First-principles data

Calculations on N on O's site next to interstitial F in α-quartz SiO2 in P3221 (charge 0, atom: Si with 3 O at 1.61 Å and 1 N at 1.71 Å, 1.7 Å from the defect) with DFT (r2SCAN) yield a ground-state q_Bader(Si) of 3.20 e and a Δq_Bader(Si) relative to the pristine bulk of -0.03 e.